{"formula": "GaTi2W", "sg": "P4/mmm", "xc": "DFT-r2SCAN", "formation enthalpy [eV atom⁻¹]": -0.35}
{"formula": "CoCO3", "sg": "R-3c", "xc": "DFT-r2SCAN", "density [g/cm^3]": 4.27, "E_compound − E_competing phases [meV atom⁻¹]": -64, "E_coh per atom [eV atom⁻¹]": 5.56, "experiment": "density = 4.2159 g/cm³ (cobalticalcite, X-ray)"}
{"formula": "Co2Si2Y", "sg": "I4/mmm", "case": "(001) slab, no spin", "xc": "DFT-r2SCAN", "surface energy per unit area [J/m²]": 1.84}
{"formula": "TiTa3Nb2", "sg": "Cmmm", "case": "(010) surface", "xc": "DFT-PBEsol", "workfunction [eV]": 4.80}